Computed values

According to B3LYP-D4/C-PCM with 12 explicit outer waters, aqueous [VO(OH)3] (tetrahedral, singlet) has an average V=O bond length of 1.593 Å, a mean bond length ⟨V–OH⟩ of 1.762 Å, a mean number of H-bonds donated by the solute to the outer waters of 3 and a ⟨nHB⟩ accepted from outer-shell waters of 4. At the B3LYP-D4/C-PCM with 12 explicit outer waters level, aqueous [VO(OH)3(H2O)]⁻ (trigonal bipyramidal, doublet) shows an average V=O bond length of 1.629 Å, a mean bond length ⟨V–OH⟩ of 1.932 Å, a d_avg(V–OH₂) of 2.090 Å, a mean number of H-bonds donated by the solute to the outer waters of 5 and a ⟨nHB⟩ accepted from outer-shell waters of 7.